Relaxed structures from a DFT study of these cases:
- bulk polar (Pca21) Hf0.5Zr0.5O2; ordered alloy, stress-free
- bulk fcc Ir; stress-free
- a shorted capacitor of polar (Pca21) Hf0.5Zr0.5O2 (111) between Ir(111) electrodes; 6 cation planes thick, ordered alloy, fcc Ir strained to fit the film, abrupt single-domain model

They can include metastable forms, forms that only their symmetry keeps from distorting, and reference structures, such as a clean host or a free molecule. Many lattices were held, and may come from another functional. Learned potentials proposed many of the starting structures, and made any amorphous part.

A periodic stack of film and electrode (2 H, 12 Hf, 35 Ir, 48 O and 12 Zr atoms), relaxed in r2SCAN+rVV10 with its third lattice vector free:
109
Lattice="-3.4862 6.227 0 -7.2698 0 0 -0.3866 -0.6137 29.3606" pbc="T T T"
Hf -8.974 3.233 0.164
O -3.453 2.005 0.498
O -9.081 5.326 0.899
O -6.993 3.057 0.966
O -0.678 0.412 1.626
O -4.608 3.753 1.893
O -3.358 -0.022 2.034
O -1.886 3.207 2.282
O -5.492 1.165 2.734
Hf -3.562 2.022 2.715
Zr -7.294 2.095 2.837
Zr -8.686 5.262 2.956
Hf -5.18 5.349 3.035
O -6.941 4.11 3.487
O -1.774 1.195 3.767
O -3.246 5.125 3.843
O -4.118 2.532 4.602
O -8.092 5.843 4.93
O -6.848 2.113 5.034
O -5.366 5.329 5.179
O -8.979 3.297 5.639
Hf -7.029 4.14 5.691
Zr -3.521 4.215 5.788
Zr -1.424 1.165 5.877
Hf -5.177 1.25 5.985
O -6.96 0.002 6.418
O -5.244 3.333 6.725
O -3.232 1.021 6.803
O -7.602 4.638 7.578
O -8.092 1.744 7.863
O -3.055 4.23 7.968
O -5.367 1.219 8.121
Hf -7.037 0.031 8.623
O -5.195 5.419 8.57
Zr -3.522 0.105 8.75
Zr -4.905 3.291 8.83
Hf -8.664 3.37 8.936
O -3.174 2.121 9.374
O -8.748 5.454 9.687
O -6.715 3.139 9.759
O -7.629 0.544 10.513
O -4.263 3.912 10.767
O -3.05 0.098 10.916
O -8.842 3.343 11.086
O -5.193 1.317 11.495
Hf -3.261 2.157 11.57
Zr -7.028 2.192 11.667
Zr -8.392 5.406 11.789
Hf -4.848 5.478 11.908
O -6.591 4.219 12.331
O -1.526 1.34 12.655
O -10.184 5.387 12.745
O -3.945 2.831 13.353
O -4.138 -0.139 13.665
O -6.597 2.166 13.809
O -5.015 5.49 14.111
O -8.645 3.591 14.293
Hf -6.717 4.241 14.423
Zr -1.08 1.266 14.722
Hf -4.867 1.392 14.747
Zr -3.23 4.286 14.741
O -6.474 0.172 15.342
O -2.949 1.739 15.458
O -5.104 3.393 15.505
H -7.417 5.448 15.936
H -7.547 2.72 16.004
Ir -5.849 0.62 17.433
Ir -3.145 1.576 17.538
Ir -7.257 5.119 17.511
Ir -1.145 -0.227 17.606
Ir -7.835 2.444 17.557
Ir -5.193 3.349 17.572
Ir -9.885 4.228 17.592
Ir -4.265 0.374 19.688
Ir -1.624 1.264 19.749
Ir -6.278 2.136 19.706
Ir -3.67 3.027 19.733
Ir -5.72 4.811 19.739
Ir -8.313 3.937 19.754
Ir -10.357 5.701 19.783
Ir -4.722 1.872 21.935
Ir -2.702 0.085 21.965
Ir -7.356 0.971 21.956
Ir -2.118 2.746 21.976
Ir -6.76 3.643 21.961
Ir -4.153 4.532 21.976
Ir -8.798 5.425 21.958
Ir -5.783 0.702 24.103
Ir -1.161 -0.204 24.191
Ir -3.163 1.593 24.213
Ir -7.838 2.459 24.188
Ir -5.203 3.364 24.183
Ir -9.861 4.245 24.184
Ir -7.252 5.135 24.184
Ir -6.843 -0.451 26.29
Ir -4.264 0.405 26.334
Ir -6.241 2.173 26.313
Ir -8.313 3.963 26.315
Ir -1.611 1.265 26.39
Ir -3.679 3.084 26.422
Ir -5.724 4.835 26.442
O -8.288 3.87 28.294
O -1.474 1.033 28.439
O -3.718 3.528 28.534
O -5.893 4.731 28.783
O -6.044 0.561 28.874
Hf -3.937 5.572 29.119
Zr -5.591 2.551 29.268
Zr -7.792 5.613 29.272

A periodic stack of film and electrode (2 H, 12 Hf, 35 Ir, 48 O and 12 Zr atoms), relaxed in r2SCAN+rVV10 with its third lattice vector free:
109
Lattice="-3.4862 6.227 0 -7.2698 0 0 1.555 -2.5878 29.4144" pbc="T T T"
Hf -8.935 3.256 0.121
O -3.376 2.009 0.527
O -6.988 3.101 0.936
O -9.074 5.292 0.91
O -0.635 0.424 1.623
O -4.579 3.727 1.945
O -3.346 -0.018 2.082
O -1.85 3.204 2.281
O -5.464 1.168 2.738
Hf -3.513 2.019 2.748
Zr -7.262 2.104 2.833
Zr -8.667 5.253 2.972
Hf -5.151 5.354 3.048
O -6.91 4.109 3.493
O -1.726 1.193 3.774
O -3.223 5.118 3.856
O -4.081 2.52 4.627
O -4.586 -0.391 4.944
O -6.819 2.112 5.04
O -5.341 5.328 5.185
O -8.953 3.294 5.65
Hf -7.002 4.136 5.701
Zr -3.495 4.215 5.808
Zr -1.395 1.164 5.892
Hf -5.153 1.246 6
O -6.937 0 6.429
O -5.218 3.332 6.736
O -3.206 1.012 6.813
O -7.574 4.631 7.589
O -8.066 1.743 7.873
O -3.03 4.23 7.981
O -5.344 1.216 8.132
Hf -7.015 0.032 8.648
O -5.171 5.419 8.578
Zr -3.498 0.101 8.758
Zr -4.884 3.294 8.844
Hf -8.637 3.368 8.947
O -3.153 2.117 9.379
O -5.234 -0.775 9.697
O -6.69 3.132 9.775
O -0.333 0.541 10.532
O -4.25 3.906 10.776
O -3.029 0.091 10.928
O -8.818 3.342 11.091
O -5.172 1.299 11.547
Hf -3.229 2.15 11.564
Zr -7.004 2.201 11.698
Zr -4.869 -0.837 11.799
Hf -1.351 -0.757 11.937
O -6.584 4.221 12.365
O -6.67 -0.877 12.749
O -1.498 1.341 12.658
O -3.915 2.818 13.333
O -4.14 -0.191 13.721
O -6.589 2.195 13.847
O -1.518 -0.73 14.12
O -8.616 3.537 14.36
Hf -6.731 4.279 14.539
Hf -4.868 1.382 14.708
Zr -3.211 4.275 14.703
Zr -1.046 1.291 14.754
O -6.468 0.143 15.302
O -2.961 1.7 15.411
O -5.047 3.381 15.462
Ir -3.814 -1.234 17.395
Ir -5.868 0.529 17.36
Ir -3.172 1.465 17.448
Ir -7.869 2.37 17.447
Ir -1.182 -0.314 17.51
Ir -5.252 3.27 17.481
Ir -2.61 4.144 17.511
Ir -2.27 -1.507 19.646
Ir -4.293 0.288 19.579
Ir -6.313 2.042 19.611
Ir -3.708 2.942 19.632
Ir 0.369 -0.61 19.689
Ir -1.662 1.175 19.664
Ir -8.343 3.851 19.687
Ir -4.761 1.761 21.838
Ir -0.697 -1.778 21.864
Ir -5.364 -0.897 21.87
Ir -2.73 0.001 21.879
Ir -7.387 0.89 21.887
Ir -2.144 2.669 21.851
Ir -6.785 3.547 21.854
Ir 0.835 -2.078 24.083
Ir -3.79 -1.164 24.055
Ir -1.173 -0.278 24.125
Ir -5.851 0.589 24.097
Ir -3.21 1.498 24.073
Ir -7.865 2.376 24.093
Ir -5.268 3.252 24.07
Ir -4.283 0.32 26.23
Ir -6.34 2.1 26.249
Ir -3.691 2.974 26.242
Ir -8.345 3.884 26.21
Ir -2.242 -1.473 26.257
Ir 0.388 -0.616 26.317
Ir -1.678 1.235 26.334
H -4.825 0.41 27.717
H -1.944 -1.208 27.796
O -6.407 2.017 28.25
O 0.499 -0.913 28.4
O -1.767 1.557 28.51
O -4.077 -1.411 29.011
O -3.943 2.742 29.025
Hf -1.995 3.617 29.155
Zr -3.576 0.583 29.4
Zr -5.831 3.617 29.399
